SnAu<sub>3</sub>Ag (Cm, no. 8) | r²SCAN | average DOS within approximately ±0.4 eV of the Fermi level 0.291 states/eV per atom | highest zone-center phonon frequency of the computed cell 126.1 cm^-1 | mixing energy relative to Ag<sub>4</sub>Sn and Au<sub>4</sub>Sn in the I4/m structure -34.39 meV atom⁻¹
ordered InP<sub>0.8</sub>Sb<sub>0.2</sub> (Cm, no. 8), +3% uniaxial strain along [100] | HSE | calculated energy band gap 0.54 eV